| crystal | space group | case | theory | remark | result |
|---|---|---|---|---|---|
| second transition state in the aqueous cleavage of the Si-O bond of Si(CH3)2F-OSiH3 (a cluster model of a low-k organosilicate) by HF | - | 3 further explicit waters, etchant at 1 mol/L, associative path; at this point: Si-O breaks and H transfer | ωB97M-V/SMD//B3LYP-D4 | - | Wiberg bond order (WBO) of the silicon–oxygen bond to the leaving group 0.38; IAO atomic charge at the Si centre 1.75 e; intrinsic atomic orbital (IAO) charge of the departing oxygen -0.96 e |
| low-density amorphous structure of InGaZnO₄ at 5.53 grams per cubic centimetre | - | O atom (bonded to 1 In, 1 Ga and 2 Zn; 3.06 Å from the defect) at an O vacancy (charge 0; the missing O was bonded to 2 In and 1 Ga; nearest metals In at 1.9 Å, In at 2.0 Å, Ga at 2.9 Å, Zn at 3.9 Å and Zn at 4.0 Å) | LAK on r2SCAN geometries | such values missed their lab check; a learned potential made the glass | ¹⁷O quadrupole coupling C_Q (eQV_zz/h) 1.63 MHz |
| Os₂Al₃ | I4/mmm | stoichiometric composition | RPBE + transition-state theory with r2SCAN vibrations | the same calculation in r2SCAN missed its lab check on diffusion in compounds; a lower path may exist; uses lower magnetic states in which it wasn't relaxed | activation energy for net-transport (non-tracer) diffusion of whole formula units in the basal plane at 300 °C 3.87 eV; log10 of the mass-transport (not tracer) diffusion coefficient of whole formula units in cm²/s at 100 °C in the basal plane -54.6; log10 of the mass-transport (not tracer) diffusion coefficient of whole formula units in cm²/s at 300 °C in the basal plane -36.4; log10 of the mass-transport (not tracer) diffusion coefficient of whole formula units in cm²/s at 400 °C in the basal plane -31.3 |
| C₂H₂ on MnP-type RhSi(011), Si-terminated, in the b < a < c axis setting | - | - | RPBE//rev-vdW-DF2 | the same calculation in rev-vdW-DF2 missed its lab check | adsorption energy E_ads (negative = bound) -1.62 eV; E_f (vs. CH₄(g), H₂(g)) 2.92 eV |